{"compound": "W_In point defect close to the interface of amorphous Al₂O₃ on amorphous In₃GaZn₂O₈", "system": "in the amorphous In₃GaZn₂O₈, 0.3 Å away from interface 1", "method": "TASK", "remark": "one site in one model; a metastable level in HSE06; the glass itself may hold the carrier; the same calculation in HSE06 missed its lab check", "(+2/+1) charge transition level above the VBM of amorphous In₃GaZn₂O₈ [eV]": 1.75}
{"compound": "aluminum substituting for indium together with added hydrogen near the amorphous HfO₂/amorphous In₃GaZn₂O₈ interface", "system": "in the amorphous In₃GaZn₂O₈, 1.5 Å away from interface 1", "method": "hybrid DFT (HSE06)", "remark": "one site in one model; a metastable level; this method missed its lab check", "(0/-1) charge transition level above the VBM of amorphous In₃GaZn₂O₈ [eV]": 1.21}